Computed values

At the DFT (PBEsol) level, a (10-10)-oriented surface of CsInI2 [P-3m1] (13.4 Å film) shows an electron affinity χ of 2.78 eV.
At the DFT (PBEsol) level, a (100)-oriented surface of wurtzite-derived MgGeN2 (11.0 Å film) shows an electron affinity χ of 3.50 eV.
At the r2SCAN+rVV10 level, a sheet of Sb4Se3S3 [P2/m] (2 layers) shows an electron affinity χ of 4.93 eV.
According to DFT-LDA, a (001)-oriented surface of NaSbO2 [C2/c] (10.9 Å film) has an electron affinity χ of 3.35 eV.